First-principles data

| compound | system | theory | remark | result |
|---|---|---|---|---|
| W(NtBu)2(NMe2)2 adsorbed on a free monolayer of MoS2, with one top S in 16 missing | coverage 0.72 per nm², intact | r2SCAN+rVV10 | not checked against measurements; the gap nearly closes, so it's sensitive to the cell and method | adsorption energy (negative if bound) -0.90 eV |
| TiCpCl3 adsorbed on Al-terminated Al3Ti(110) precovered with 2.9 CH3CH(CH2)CH3 per nm² | 1.4 nm² cell | r2SCAN+rVV10//rev-vdW-DF2 | the same calculation in rev-vdW-DF2 missed its lab check on clean surfaces; the program warned about an electronic state; the search may have missed a lower arrangement of the layer | adsorption energy (negative if bound) -0.98 eV |
| Sn(NMe2)4 adsorbed on fluorinated anatase TiO2(101), with 5.2 terminal F and 5.2 bridging F per nm² | coverage 0.86 per nm², intact | RPBE-D3//r2SCAN+rVV10 | not checked against measurements; the gap nearly closes, so it's sensitive to the cell and method; at best metastable, as a reacted form is lower in r2SCAN+rVV10 | adsorption energy (negative if bound) -1.26 eV |
| CoH(PF3)4 adsorbed on the Si-terminated CoSi2(111) surface precovered with 16.1 Si atoms/nm² | 1.49 nm² cell | rev-vdW-DF2 | this method missed its lab check on clean surfaces | adsorption energy (negative if bound) -0.53 eV; change in adsorption energy from the clean surface (positive if weaker) 0.02 eV |
| SiMe2(NMe2)2 adsorbed on bare wurtzite ZnO(10-10) | coverage 0.75 per nm², intact | rev-vdW-DF2//r2SCAN+rVV10 | not checked against measurements | adsorption energy (negative if bound) -1.79 eV |
| Pt(111) with adsorbed CF4 and no other surface species or termination layer | coverage 0.94 per nm², intact | vdW-DF2 | the same calculation in r2SCAN+rVV10 missed its lab check | adsorption energy (negative if bound) -0.19 eV |
| SiH2F2 adspecies on the Si termination of Mo5Si3(110) | - | optB88-vdW//rev-vdW-DF2 | the same calculation in rev-vdW-DF2 missed its lab check | adsorption energy (negative if bound) -1.09 eV; formation energy (against HF(g), SiH4(g) and H2(g)) -3.68 eV |
| SiH3CH3 adsorbed on Si-terminated Mo3Si(110) precovered with 8.9 Cl per nm² | 1.35 nm² cell | r2SCAN+rVV10//rev-vdW-DF2 | the same calculation in rev-vdW-DF2 missed its lab check on clean surfaces | adsorption energy (negative if bound) -0.30 eV |